crystal; theory; remark; thermochemical threshold Eth(0 K) [eV]
gas-phase dissociative electron attachment e⁻ + GeH3(NHMe) → GeH3⁻ + NHMe; ωB97M-V//ωB97X-D3(BJ); not checked against measurements; 1.60
reaction TiH₃Cl(g) + e⁻ → TiH₃(g) + Cl⁻(g); PBE0-D3(BJ)//ωB97X-D3(BJ); not checked against measurements; 0.88
gas-phase dissociative electron attachment e⁻ + GaMe2(iBu) → GaMe2⁻ + iBu; r²SCAN-D4//ωB97X-D3(BJ); not checked against measurements; 1.95
gas-phase dissociative ionization e⁻ + GaMe2(NCO) → GaMe(NCO)⁺ + CH3 + 2 e⁻; B2GP-PLYP-D3(BJ)//ωB97X-D3(BJ); not checked against measurements; 10.06
gas-phase dissociative ionization e⁻ + ZrEt → Zr + C2H5⁺ + 2 e⁻; r²SCAN-D4//ωB97X-D3(BJ); "not checked against measurements; a ground state's spin is unsure; an atom's spin-orbit lowering may be too small"; 10.67
gas-phase dissociative electron attachment e⁻ + Nb(NtBu)Br3 → Nb(NtBu)Br2⁻ + Br; B2GP-PLYP-D3(BJ)//ωB97X-D3(BJ); not checked against measurements; 2.51
reaction CaCl₂(g) + e⁻ → CaCl⁺(g) + Cl(g) + 2e⁻; PBE0-D3(BJ)//ωB97X-D3(BJ); not checked against measurements; 10.83
gas-phase dipolar dissociation e⁻ + RuI → Ru⁺ + I⁻ + e⁻; CCSD(T)//ωB97X-D3(BJ); "not checked against measurements; includes a large, rough spin-orbit shift; an atom's spin-orbit lowering may be too small"; 6.83
F-loss channel forming RhCl⁻ in DEA to gaseous RhFCl; CCSD(T)//ωB97X-D3(BJ); not checked against measurements; 2.47
reaction CrF₂(g) + e⁻ → CrF⁺(g) + F(g) + 2e⁻; CCSD(T)//ωB97X-D3(BJ); not checked against measurements; 13.28
EI fragmentation Zn(SH)₂ + e⁻ → [SH]⁺ + Zn(SH) + 2e⁻ (gas phase); B2GP-PLYP-D3(BJ)//ωB97X-D3(BJ); not checked against measurements; 13.80
gas-phase dissociative ionization e⁻ + MoCl4(OtBu) → MoCl3(OtBu) + Cl⁺ + 2 e⁻; r²SCAN-D4//ωB97X-D3(BJ); not checked against measurements; 15.63